Calculated properties

We ran r2SCAN+rVV10 on the Pt$_{2}$SnO$_{6}$(0001) surface (P$\bar{3}$1m, no. 162) and found that its surface energy is 0.21 J/m2.